Computed values

compound & case & theory & remark & result \\
\hline
N$_{2}$O* → N$_{2}$* + O* on Ru(0001) at a MeCp precoverage of 1.9 nm⁻² & in-plane cell area 1.59 nm² & optB88-vdW//rev-vdW-DF2 & the same calculation in rev-vdW-DF2 missed its lab check on clean surfaces' barriers & transition-state energy relative to the adsorbed reactant 0.12 eV; reverse reaction barrier with respect to separately adsorbed products 2.96 eV; apparent activation barrier, referenced to the gas-phase reactant -1.28 eV \\
reaction Ir(acac)(CO)$_{2}$* → Ir(CO)$_{2}$* + acac* on Ir(111) precovered with 5.0 C$_{2}$H$_{5}$ per nm² & 1.61 nm² cell, acac: acetylacetonate & optB88-vdW//rev-vdW-DF2 & the same calculation in rev-vdW-DF2 missed its lab check on clean surfaces' barriers; DFT didn't follow the whole path & transition-state energy relative to the adsorbed reactant 3.25 eV; apparent activation barrier, referenced to the gas-phase reactant 1.84 eV; change in apparent activation energy relative to the clean surface, both measured from the gas phase 3.63 eV \\
reaction Mo((CH$_{3}$)$_{3}$CN)2(N(CH$_{3}$)$_{2}$)2* → Mo((CH$_{3}$)$_{3}$CN)2(N(CH$_{3}$)$_{2}$)* + N(CH$_{3}$)$_{2}$* on Mo(110) precovered with 14.3 Zn per nm² & in-plane cell area 1.75 nm² & RPBE//rev-vdW-DF2 & DFT didn't follow the whole path; the reactant is unbound in this method, so this means little & transition-state energy relative to the adsorbed reactant 0.57 eV \\
loss of one F atom from adsorbed RhF$_{6}$ to the Rh(111) surface, leaving RhF$_{5}$* and F*, at a CH$_{3}$ precoverage of 6.0 per nm² & in-plane cell area 1.01 nm² & rev-vdW-DF2 & this method missed its lab check on clean surfaces' barriers; the search may have missed a lower arrangement of the layer & transition-state energy relative to the adsorbed reactant 0.59 eV; change in apparent activation energy relative to the clean surface, both measured from the gas phase -0.54 eV \\